The (110) surface of MoIr (space group P4/mmm) (9.7 Å film) was studied in SCAN+rVV10, where its work function φ equals 4.8 eV.
An ultrathin sheet of TaW$_2$S$_4$Se$_2$ was studied in HSE06 hybrid DFT (remark: doubtful), where its work function φ equals 5.5 eV.